Calculations on the band of the bend of OH bonded to Si (mixed with the motion of the slab's own bonds; the 2nd highest in wavenumber of 3 such; one mode per cell) at the reacting site after the step O-H* + O-MoCl4* → (O)2MoCl3* + HCl (earlier: MoCl5 binds at O-H and loses Cl as HCl) on SiO₂ (amorphous, surface OH: 4.1 nm⁻²) (A_cell = 1.5 nm²) with rev-vdW-DF2 (remark: not checked against measurements; one small patch, and a learned potential made the glass; another conformer than in r2SCAN+rVV10; the product may have lower forms) yield an absolute IR intensity A per cell (E-field perpendicular to the surface) of 20 km/mol.